Formula, Symmetry, Theory, Maximum absolute local magnetic moment on Ag (atomic-sphere integration) [μ_B]
Cs3Ag2HP4O14, P-1, HSE, 0.54